formula	symmetry	system	theory	result
Zr6MoWN12	Cm	uniaxially strained by +1% along [010]	HSE06	calculated Eg^dir 2.790 eV
GeH2ClI	Pna2_1	-	MGGAC	calculated Eg^dir 4.699 eV
SrPbZn2Cl8	I-4	-	DD-r2SCANH	calculated Eg^dir 6.660 eV; median optical transition energy 11.22 eV
MgZn7S8	I-42m	-	PBE0-1/3	calculated Eg^dir 4.766 eV
TiPt2S5Se	Cm	uniaxially strained by -0.75% along [100]	rev-vdW-DF2	calculated Eg^dir 0.553 eV
AlGa3P2As2	R3m	-	HSE06	calculated Eg^dir 1.958 eV
Pb2BiTaO6	Pmm2	-	HSEsol	calculated Eg^dir 2.546 eV
Mg6SnO8	Fm-3m	(001)-plane biaxial strain: -1.5%	r2SCAN0	calculated Eg^dir 6.855 eV
InSeS	C2/m	-	LDA	calculated Eg^dir 0.423 eV
Mg6TiO8	Fm-3m	uniaxially strained by +2% along [001]	HSE06	calculated Eg^dir 5.576 eV; mh* (harmonic average over directions) 1.845 m_e; strain-induced change in total energy 2.391 meV atom⁻¹; applied uniaxial stress (σ > 0 for tension) 3.747 GPa
Ag4SnSiS6	Cm	shear strain of +1.5% between the [100] and [010] directions	HSE06	calculated Eg^dir 1.106 eV; strain-induced change in total energy 0.279 meV atom⁻¹; shear stress τ 0.258 GPa
Li2SrNb2O7	I4/mmm	+1% biaxial strain in the (001) plane, other dimensions held	HSE06	calculated Eg^dir 3.489 eV; strain-induced change in total energy 2.833 meV atom⁻¹; direction-averaged in-plane stress σip (positive for tension) 4.223 GPa